First-principles data

IGZO in No. 10, Li_Zn center, Ga and Zn ordered in rows, charge 0, spin 1/2, about C1 symmetry, nucleus: Zn with 4 O at 1.97 to 2.03 Å, 2.03 Å from the atom with the most spin
functional: PBEsol on HSE06 geometries
remark: the isotropic part lacks core polarization
isotropic ⁶⁷Zn hyperfine coupling a: -14.1 MHz
axial ⁶⁷Zn hyperfine coupling b (A∥ = a + 2b): -1.83 MHz

HZO in No. 7, Fe_Hf center, polar orthorhombic phase, Hf and Zr in alternate (001) planes, charge +2, spin 2, about C1 symmetry, nucleus: O with 1 Fe at 1.79 Å, 1 Zr at 2.53 Å and 1 Hf at 2.78 Å, 1.79 Å from the atom with the most spin
functional: r2SCAN on HSE06 geometries
remark: a lower, rearranged state exists; the ground state is unsure; in a test radical the isotropic part was over 25% off the all-electron value
isotropic ¹⁷O hyperfine coupling a: -25.5 MHz
axial ¹⁷O hyperfine coupling b (A∥ = a + 2b): -21.4 MHz

amorphous SiO2 with 4.1 OH/nm², SiH3(NSi2H6) adsorbed, cell footprint 1.45 nm²
functional: r2SCAN+rVV10
remark: one patch of a glass that a learned potential made; the slab has a lower form
shortest distance from the molecule's H to the surface's H: 1.69 Å
net Bader charge of the adsorbed molecule: 0.06 e

the gas-phase reaction Cr(CO)5(N2) → Cr(CO)4(N2) + CO
functional: PBE0-D3(BJ)
remark: this method missed its lab check
bond dissociation enthalpy at 298 K: 173.0 kJ/mol
reaction entropy at 298 K and 1 bar: 169 J/(mol K)

wurtzite GaN in P63mc, O on N's site next to a vacancy of Ga, charge 0, spin 1, about Cs symmetry, nucleus: Ga with 4 N at 1.93 to 1.94 Å, 1.93 Å from the atom with the most spin, mean of 2 alike
functional: PBEsol on HSE06 geometries
remark: the ground state is unsure; the isotropic part lacks core polarization
isotropic ⁶⁹Ga hyperfine coupling a: -39.2 MHz
axial ⁶⁹Ga hyperfine coupling b (A∥ = a + 2b): 1.80 MHz

(0001)-cut slab of B4 (wurtzite, P63mc) AlN with 10 cationic layers and vacuum on both sides, clean surface
functional: r2SCAN+rVV10
remark: not checked against measurements
spacing between cation layers 7 and 8 (counted from the polarization's positive face): 2.465 Å
spacing between cation layers 8 and 9 (counted from the polarization's positive face): 2.468 Å
spacing between cation layers 9 and 10 (counted from the polarization's positive face): 2.461 Å

monoclinic hafnia, N_i-H_i pair, charge -1, spin 1/2, about C1 symmetry, nucleus: H with 1 N at 1.01 Å and 2 Hf at 2.45 to 2.51 Å, part of the defect, 1.01 Å from the atom with the most spin
functional: HSE06
remark: this charge is never the stable one
principal ¹H hyperfine value (smallest in size): 5.36 MHz
principal ¹H hyperfine value (middle in size): -41.9 MHz
principal ¹H hyperfine value (largest in size): -73.9 MHz

a single Cu adatom at a B step (with a triangular microfacet) of Ru(0001)
functional: RPBE
remark: the same calculation in r2SCAN+rVV10 missed its lab check on barriers
hopping barrier on the upper terrace: 0.106 eV
hopping barrier along the step's foot: 0.424 eV
barrier for descending the step by a hop, from its upper edge: 0.472 eV
Ehrlich-Schwoebel barrier by a hop (descent saddle less terrace saddle): 0.427 eV
barrier for descending the step by exchange, from its upper edge: 1.149 eV
Ehrlich-Schwoebel barrier by exchange (descent saddle less terrace saddle): 1.104 eV

interstitial F at the Σ9 (221)[1-10] symmetric tilt grain boundary in fluorite CoSi2, 1 solute atom per 1.27 nm²
functional: PBEsol
remark: not checked against measurements
Rice-Wang change in the work of separation per solute atom (negative if embrittling) (solute at its most stable site on either fracture surface): -2.71 eV

diamond cubic silicon in No. 227, Zr_Si center, 1×10²⁰ cm⁻³ neutral defects, Zr displaced from the lattice site after relaxation
functional: HSE06 (partly with r2SCAN force constants) + T-matrix and Boltzmann transport
remark: the same calculation in r2SCAN missed its lab check; from a small supercell, whose images affect the defect strongly
mean phonon-defect scattering rate (1 THz): 0.41 ns⁻¹
mean phonon-defect scattering rate (1.5 THz): 2.8 ns⁻¹
mean phonon-defect scattering rate (2 THz): 20 ns⁻¹
mean phonon-defect scattering rate (3 THz): 270 ns⁻¹
mean phonon-defect scattering rate (4 THz): 210 ns⁻¹
mean phonon-defect scattering rate (6 THz): 150 ns⁻¹

β-Si3N4(0001) with 6.0 NH2 and 6.0 NH per nm², band of the rock of CH3 bonded to N (mixed with the rock of CH3 bonded to C; the lower in wavenumber of 2 such; 5 modes per cell) at the reacting site after the step N-H* + Hf(NEtMe)4 → N-Hf(NEtMe)3* + HNEtMe, 1.5 nm² cell
functional: r2SCAN+rVV10
remark: such values missed their lab check in r2SCAN+rVV10; the product may have lower forms
harmonic wavenumber (intensity-weighted mean): 1114 cm-1
harmonic wavenumber with D in place of H: 880 cm-1

amorphous In-Zn oxide (In:Zn = 1:3), O atom (bonded to 1 In and 3 Zn; 3.13 Å from the defect) at interstitial H (charge -1; as H on metal; nearest metals Zn at 1.7 Å, In at 1.9 Å, Zn at 2.6 Å, Zn at 2.8 Å and Zn at 3.2 Å)
functional: r²SCAN
remark: such values missed their lab check; a learned potential made the glass; usually not the lowest form at this charge; the sign means little, as η is near 1
quadrupole coupling C_Q of ¹⁷O: -1.46 MHz
field-gradient asymmetry η: 0.97

CO adspecies on the Si termination of Mo5Si3(110)
functional: r2SCAN+rVV10//rev-vdW-DF2
remark: the same calculation in rev-vdW-DF2 missed its lab check on binding energies
harmonic free energy of adsorption at 10 Pa (200 °C): -0.56 eV
harmonic free energy of adsorption at 10 Pa (300 °C): -0.33 eV
harmonic free energy of adsorption at 10 Pa (400 °C): -0.11 eV

bare Mo(110), S atom (bonded to 4 Mo of the surface) of reacted SF6 (split into S (on Mo) and 6 × F (on Mo)), coverage 0.89 per nm²
functional: PBEsol ΔSCF on r2SCAN+rVV10 geometries
remark: its lab check passed, but had no case like this; other products may be lower
core-level S 2p3/2 binding energy (from the Fermi level, calibrated to one measured line): 161.74 eV

4H-SiC in P63mc, Au on C's site, 4H polytype, hexagonal (h) C site, charge +1, no free-carrier scattering, averaged over directions
functional: PBEsol (partly with r2SCAN force constants) + T-matrix and Boltzmann transport
remark: the same calculation in r2SCAN missed its lab check on dopants that give free carriers; the defect's scattering is probably a little low; from a small supercell, whose images affect the defect strongly
threshold defect concentration (lowering the lattice thermal conductivity at 300 K by 10%): 1.1e+18 cm⁻³
threshold defect concentration (lowering the lattice thermal conductivity at 300 K by 50%): 1.6e+19 cm⁻³

hydroxylated alpha-Al2O3 (0001) carrying 15.3 × 10¹⁴ bridging OH/cm², band of the skeletal bend at Al bonded to six O (mixed with the Al-O stretch of OH bonded to two Al and Mo; Al-O stretch of O bonded to two Al and Mo; one mode per cell) at the reacting site after the step O-H* + O-MoF5* → (O)2MoF4* + HF (earlier: MoF6 binds at O-H and loses F as HF), cell covering 1.4 square nanometres
functional: r2SCAN+rVV10
remark: the product may have lower forms; less sure, as it couples to atoms that were held
share of the named motion in the band: 21 %

breakdown of CH3N(CH)CCH already adsorbed on Al/Co-terminated CoAl(110) into CH3NCCH* and CH*
functional: RPBE//rev-vdW-DF2
remark: not checked against measurements
reaction energy (each species adsorbed separately): -0.07 eV

one Zr atom on a free-standing 1H-MoS2 monolayer with an S tetravacancy, two adjacent sites vacant in both the top and bottom faces
functional: RPBE on r2SCAN+rVV10 geometries
remark: the same calculation in r2SCAN+rVV10 missed its lab check
energy relative to the free atom (at the transition state for passing through): -3.46 eV
energy relative to an adatom on the pristine sheet (at the transition state for passing through): -0.94 eV

gas-phase ligand exchange WH2Cp2 + AlH3 → WH3Cp + AlH2Cp
functional: transition-state theory with Eckart tunneling on ωB97M-V//ωB97X-D3(BJ)
remark: not checked against measurements; in ωB97M-V at 300 °C it's limited by the products' separation, so only an upper bound; a ground state's spin is unsure; one step's saddle wasn't found in DFT; needs a change of spin, so may be far slower; strong spin-orbit coupling is left out
log10 of the rate constant in cm³ molecule⁻¹ s⁻¹ (100 °C, singlet path, high-pressure limit): -38.4
log10 of the rate constant in cm³ molecule⁻¹ s⁻¹ (200 °C, singlet path, high-pressure limit): -31.2
log10 of the rate constant in cm³ molecule⁻¹ s⁻¹ (300 °C, singlet path, high-pressure limit): -26.6
log10 of the rate constant in cm³ molecule⁻¹ s⁻¹ (400 °C, singlet path, high-pressure limit): -23.3

baddeleyite-type (P21/c) Hf0.5Zr0.5O2 with La substituting 6.25% of the cations, dopant-compensating vacancies on 1.56% of the O sites and additional uncompensated vacancies on 1.56% of the O sites, relaxed lattice parameters and positions (zero stress), one Hf15Zr15La2O62 SQS, no configurational averaging
functional: r2SCAN+rVV10
remark: not checked against measurements; the gap is narrow, which makes responses unsure
Hill bulk modulus: 162 GPa
Hill shear modulus: 90 GPa

O vacancy near the interface of SiO2 on the polar faces of 4H-SiC, 0.9 Å into the amorphous SiO2 from interface 1, the Si face, (0001), of 4H-SiC against SiO2, total charge 0, reaction: Si-Si + H2O → Si-OH + H-Si
functional: r²SCAN
remark: one path at one site in one model; the bonds that change differ from those named; an end point may not be fully relaxed; more than one step, with one saddle converged; not checked against measurements
forward barrier: 1.95 eV
reverse barrier: 2.20 eV